DFT results

At the r²SCAN level, a substitutional Pb impurity at the In site (Pb_{In}) (site 2 of 3) in In3BiSe6 (space group P21/m) (1-in-12 replacement) shows a substitutional energy of 1.0 eV.

According to PET-OMat-S (machine-learned potential), a neutral vacant Fe site (Va_{Fe}) (6-fold site) in Co2Fe (space group R3m) (24-atom host supercell, Fe-rich regime) has a formation energy of 0.4 eV.

According to r2SCAN+D4, the (100) surface of K2TlPO4 (space group Imm2) (11.3 Å film) has a VBM depth below vacuum of 4.9 eV.

According to HSE, SnAt2 (space group P63mc) has a calculated energy band gap of 1.5 eV.

At the optB88-vdW level, a substitutional Sn impurity at the Ge site (Sn_{Ge}) in Ga3PdCa3Ge2 (space group P31m) (1-in-6 replacement) (remark: doubtful: it includes the strain energy of another functional's geometry) shows a substitutional energy of 0.4 eV.

At the HSEsol level, the neutral In self-interstitial (In_{i}) in BiIn (space group Cmce) (32-atom simulation cell) shows a DOS near EF (about ±0.4 eV) of 0.446 states/eV per atom.

According to PET-MAD-S 1.6 (machine-learned potential), Te substituting for B in Ta3B2 (space group P4/mbm) (1 in 12) has a substitutional energy of 4.7 eV.

According to r2SCAN+SOC, a substitutional Ti impurity at the Hf site (Ti_{Hf}) in HfYGe (space group P4/nmm) (1-in-8 replacement) has a substitutional energy of -0.1 eV.

According to r²SCAN, a MgBa2P2(100) slab (space group Cmc21) (4.4 Å thick film) has a surface energy per unit area of 0.6 J/m^2.

According to r²SCAN, K substituting for Rb in cubic perovskite RbUO3 (1 in 7) has a net magnetic moment of the simulation cell (spin only) of 7 μ_B and a highest spin magnetic moment among all atomic sites of 0.887 μ_B.

At the r²SCAN level, an AgMgCl3(11-20) slab (space group R-3) (9.7 Å thick film) shows a calculated direct gap Eg,dir of 3.418 eV.

At the HSE level, Al2PN (space group P4/mmm) shows a DOS near EF (about ±0.4 eV) of 0.125 states/eV per atom.

According to GGA-PBEsol, neutral Ga on the Ti site (Ga_{Ti}) in GaCoMnTi (space group F-43m) (supercell size: 32 atoms, reference: pure elements) has a formation energy of 0.6 eV.

At the LDA level, a Ni2PtFe3(100) slab (space group Cmmm) (5.4 Å thick film) shows a total magnetic moment per atom of 1.7 μ_B/atom.

At the r2SCAN+SOC level, a neutral Ga vacancy (site 3 of 3) in Y2Ir3CoGa4 (space group P-4m2) (30-atom cell) shows a DOS near EF (about ±0.4 eV) of 0.551 states/eV per atom.

According to r²SCAN, Ir substituting for Si in Ta2Si (space group I4/mcm) (1 in 8) has a lattice parameter a of 6.210 Å, a cell parameter along the c axis of 5.046 Å, an average bond length at the dopant site (10 nearest neighbors) of 2.632 Å and a change in average atomic volume of 1.308 %.

At the LDA level, Fe3As (space group P63/mmc) shows a total magnetic moment per atom of 1.4 μ_B/atom.

At the TM level, Ag5SnSe6 (space group C2/m) shows a DOS near EF (about ±0.4 eV) of 0.415 states/eV per atom.

At the GGA-PBEsol level, neutral Cu on the Al site (Cu_{Al}) (next to 10 Al, 1 Cu and 1 Mo) in Al10CuMo (space group P-1) (36-atom simulation cell) shows a DOS near EF (about ±0.4 eV) of 0.471 states/eV per atom.

At the HSE level, a HfY2MgO6(010) slab (space group P21/c) (11.3 Å thick film) shows a calculated direct gap Eg,dir of 4.693 eV.

At the GGA-PBEsol level, a substitutional Pt impurity at the Ir site (Pt_{Ir}) in Ir2S3 (space group Pbcn) (1-in-16 replacement) shows a substitutional energy of 0.8 eV.

At the HSE level, an Al5Ag4(100) slab (space group I4/mmm) (12.8 Å thick film) shows a DOS near EF (about ±0.2 eV) of 0.275 states/eV per atom.

At the r²SCAN level, a neutral vacant Pt site (Va_{Pt}) (next to 1 Pt and 7 Sn) in Sn4Pt3 (space group R-3m) (28-atom simulation cell) shows an average outward movement of the atoms coordinating the defect site of -0.072 Å and a max. displacement of host atoms of 0.160 Å.

According to WC, S substituting for Br in Ag3Br2Cl2 (space group P-1) (1 in 10) (remark: doubtful: it includes the strain energy of another functional's geometry) has a substitutional energy of 1.3 eV.